DFT results

Crystal & Symmetry & Functional & Remark & ΔH$_{mix}$ relative to Zr$_{2}$PtGe$_{2}$ (C2/m) and Ta$_{2}$PtGe$_{2}$ (C2/m) [meV atom⁻¹] \\
\hline
Zr3TaPt2Ge4 & Cm & vdW-DF3-opt2 & doubtful: the cell and its end members may not have kept one structure & 17.33 \\
zirconium tantalum platinum germanide ZrTa$_{3}$Pt$_{2}$Ge$_{4}$ & No. 8 & vdW-DF3-opt2 & doubtful: the cell and its end members may not have kept one structure & 14.79 \\